SrMgO2 (space group Cmcm)
functional: PBEsol
m_h* (harmonic average over directions): 1.149 m_0

Cs3KPd2H4 (space group Amm2)
functional: r²SCAN
remark: doubtful
m_h* (harmonic average over directions): 2.822 m_0

rhombohedral Al4C3 (space group R-3m), +1.2% shear strain between [1-100] and [11-20]
functional: mBJ
m_h* (harmonic average over directions): 0.798 m_0

Sr3PbO4 (space group Pm-3m)
functional: LDA (VWN)
m_h* (harmonic average over directions): 0.165 m_0

Ga2B4As3Sb3 (space group P3m1)
functional: PBEsol+D3
remark: doubtful: the gap is so narrow that the bands may be inverted
m_h* (harmonic average over directions): 0.179 m_0

anatase titanium(IV) oxide, under +3.38% shear between [001] and [100]
functional: GLLB-SC
m_h* (harmonic average over directions): 1.754 m_0
experimental value: unstrained TiO2 (anatase, I41/amd): hole mass 0.8 m_e

PNi2GaO6 (space group R3)
functional: r²SCAN
m_h* (harmonic average over directions): 3.155 m_0
shear modulus (VRH average): 87.77 GPa
isotropic Young's modulus in the Voigt–Reuss–Hill (VRH) scheme: 231.1 GPa
elastic stiffness constant C11: 386.4 GPa
elastic stiffness constant C12: 172.8 GPa

zinc-blende cadmium monosulfide (space group F-43m), +3% strain applied along the [110] axis
functional: optB88-vdW
m_h* (harmonic average over directions): 0.273 m_0
strain energy: 3.114 meV atom⁻¹
uniaxial tensile stress (negative in compression): 1.261 GPa
experimental value: unstrained CdS (wurtzite, zincblende): hole mass 0.8 m_e (300 K)

Ti3Pt2NiGe3 (space group P3m1)
functional: r2SCAN-L
m_h* (harmonic average over directions): 0.812 m_0

CsRbNiC2 (space group P-6m2)
functional: r2SCAN+rVV10
remark: doubtful
m_h* (harmonic average over directions): 0.733 m_0

RbInBiH (space group P3m1)
functional: r2SCAN+rVV10
remark: doubtful: the gap is so narrow that the bands may be inverted
m_h* (harmonic average over directions): 0.068 m_0

In2C3N6 (space group C2/m)
functional: r²SCAN
remark: doubtful
m_h* (harmonic average over directions): 2.555 m_0

MgSiCl6 (space group R-3)
functional: PBEsol
m_h* (harmonic average over directions): 0.953 m_0

MgSnO3 (magnesium metastannate) (space group P4mm), lattice fixed to that of MgTiO3
functional: r2SCAN+D3(BJ)
remark: doubtful
m_h* (harmonic average over directions): 2.152 m_0

SnTiBr6 (space group C2/m)
functional: r2SCAN+D3(BJ)
remark: doubtful
m_h* (harmonic average over directions): 0.297 m_0

Mg5MnS6 (space group C2/m)
functional: TASK
m_h* (harmonic average over directions): 0.661 m_0
maximum local spin moment: 4.557 μ_B